DFT results

Within r²SCAN, TiTaNbRh (No. 216) is found to have an unscreened intraband plasma energy of 4.64 eV, an energy of the lowest-lying plasmon of 10.65 eV, a plasmonic quality factor −ε_1/ε_2 at 633 nm of 0.21, a solar absorptivity of the opaque material of 32 %, a light transmittance τ_v of a 10 nm layer of 11 % and a mean ε2 over 800–2500 nm (interband only, no Drude term) of 66.